DFT results

Q: What does DFT-r2SCAN give for a free-standing 1.75 nm thick (100) film of CoSi (P213) (32 atomic layers, both faces Co/Si-terminated and cut 0.87 Å above the next Co/Si layer, with 5.2 N atoms/nm² adsorbed in an ordered layer on the top face) (remark: magnetic here, unlike the bulk, perhaps spuriously; functionals differ widely on its moments)?
A: The maximum atomic magnetic moment is 0.86 μB, the minimum local magnetic moment (negative if antiparallel to the largest) is -0.63 μB and the summed site magnetic moments Σm_i per 33-atom cell is 1.71 μB.

Task: estimate the DFT-PBEsol result for (0001) cleavage with Bi replacing Co atoms at the fracture plane in hexagonal cobalt (P6$_3$/mmc) (Bi areal density 4.78 nm⁻², i.e. 1 per 4 in-plane primitive cells, uncharged cell, interlayer spacing 1.98 Å at the cut).
Answer: maximum atomic moment m$_{max}$ at a rigid cleavage opening of 0.25 Å 1.72 μB, maximum atomic moment m$_{max}$ at a rigid cleavage opening of 0.45 Å 1.74 μB, maximum atomic moment m$_{max}$ at a rigid cleavage opening of 0.51 Å 1.75 μB, maximum atomic moment m$_{max}$ at a rigid cleavage opening of 0.65 Å 1.76 μB, maximum atomic moment m$_{max}$ at a rigid cleavage opening of 0.9 Å 1.77 μB and maximum atomic moment m$_{max}$ at a rigid cleavage opening of 1.4 Å 1.78 μB

Q: What does DFT-r2SCAN give for cleavage through a sheet of Mn on Ti sites in the (100) plane of TiN (Fm-3m) (2.79 Mn per nm² or 1 per 4 primitive cells of the plane, neutral cell, cut between atomic planes 2.12 Å apart, with Ti and N outermost on both sides)?
A: The maximum atomic moment m$_{max}$ at a rigid cleavage opening of 2.2 Å is 3.92 μB and the largest local moment μ$_{max}$ in the unrelaxed, widely separated halves is 3.93 μB.

Task: estimate the PBEsol on rescaled r2SCAN geometries result for an unsupported 1.78-nm-thick nanosheet with (110) faces, made of cubic zirconium mononitride (Fm-3m) (thickness of 11 atomic planes).
Answer: maximum atomic magnetic moment 0.15 μB, minimum local magnetic moment (negative if antiparallel to the largest) -0.01 μB and summed site magnetic moments Σm_i per 22-atom cell 0.27 μB